Computed values

LaSi2TaO8 [I-4] | r²SCAN | lowest optical phonon at the zone centre (negative if imaginary): 99.87 cm⁻¹
BaGaAs [P3m1] | HSE | calculated band gap: 0.5 eV